Calculated properties

Calculations on an Mg atom dissolved interstitially in amorphous WO3 (net charge +2, Fermi energy at midgap, cell average over ground-state sites) with PBEsol on r2SCAN geometries (remark: not checked against measurements; a learned potential made the glass) yield an E_sol (ref. bulk Mg) of -6.28 eV and a solution energy relative to a free magnesium atom of -8.00 eV.